| compound | space group | theory | result |
|---|---|---|---|
| WHf<sub>2</sub>S<sub>5</sub>Te | P3m1, trigonal | rVV10 | G<sub>VRH</sub> 24.60 GPa; Young's modulus (Voigt–Reuss–Hill average) 61.21 GPa; elastic stiffness coefficient c<sub>11</sub> 116.3 GPa; elastic stiffness coefficient c<sub>12</sub> 26.21 GPa; elastic stiffness coefficient c<sub>13</sub> 15.20 GPa; elastic stiffness coefficient c<sub>33</sub> 48.12 GPa |
| PuZn2 | P6/mmm | HISS | calculated bandgap energy 0.00 eV |